According to rev-vdW-DF2//r²SCAN+rVV10, the reaction Sb2(g) → Sb2* (adsorption of a growth species) on clean InP (110) (surface cell area 1.47 nm²) (remark: not checked against measurements) has a ΔE$_{ads}$ (negative when energetically favorable) of -1.68 eV.

At the RPBE//r²SCAN+rVV10 level, the reaction InCH3(g) → InCH3* (adsorption of a growth species) on clean InN (10$\bar{1}$0) (surface cell area 1.61 nm²) (remark: not checked against measurements) shows a ΔE$_{ads}$ (negative when energetically favorable) of -1.74 eV.

According to BEEF-vdW on rescaled rev-vdW-DF2 geometries, the S adatom on the Sc-terminated ScSi(010) surface (axes c < a < b, 1.7 S atoms/nm², most stable site) (remark: the same calculation in rev-vdW-DF2 missed its lab check on pure metals) has an energy of adsorption per S atom from H$_2$S gas with release of H$_2$ gas (negative for an exothermic process) of -2.15 eV.

According to rev-vdW-DF2 on r²SCAN+rVV10 geometries, one Ne atom on free-standing monolayer 1H-MoSe2 with O in place of one Se of the upper face (remark: r2SCAN+rVV10 missed its lab check on the few such cases measured) has a ΔE$_{ads}$ for physisorption on the top side, negative when bound of -0.063 eV.

At the RPBE-D3(0) on r²SCAN+rVV10 geometries level, one H2 molecule on free-standing graphene with a 16-atom hole (four rings, fused as in pyrene) whose 10 rim atoms are replaced by O (remark: r2SCAN+rVV10 missed its lab check on the few such cases measured) shows a physisorption energy E$_{phys}$ (negative if exothermic) of -0.058 eV.

At the RPBE on rescaled rev-vdW-DF2 geometries level, atomic S on the Si/Ti-terminated C54-TiSi2(131) surface (cell axes ordered a < b < c, 1.4 S/nm², global-minimum site) (remark: the same calculation in rev-vdW-DF2 missed its lab check on pure metals) shows an energy of adsorption per S atom from H$_2$S gas with release of H$_2$ gas (negative for an exothermic process) of -1.90 eV.

At the BEEF-vdW on rescaled rev-vdW-DF2 geometries level, atomic chlorine on Mo(100) (Cl at its most stable site, 1.3 atoms/nm²) (remark: the same calculation in rev-vdW-DF2 missed its lab check on pure metals) shows an E$_{ads}$(Cl) with μ_Cl = E(HCl, g) − ½ E(H$_2$, g), negative if exothermic of -2.17 eV.